formula  case  method  maximum F-Sn-N angle [deg]
gaseous SnF3(NH2)⁻  doublet, anion of: amidotrifluorotin  ωB97X-D3(BJ)  105